BiSbSe2Te (space group R-3m) was studied in SevenNet-0+D3(BJ) (machine-learned potential), where its E_form equals -0.3 eV/atom.
The (10-10) surface of HfSiC2 (space group P63mc) (8.8 Å film) was studied in HSE06@PBE, where its computed minimum vertical band gap equals 1.492 eV.
VHfN2 (space group Pmmn) was studied in r2SCAN, where its E_form equals -1.5 eV/atom.
the (110) ordered CuHg0.5Zn0.5 surface (space group Pmmm) (thickness t = 8.6 Å) was studied in PW91, where its work function equals 4.5 eV.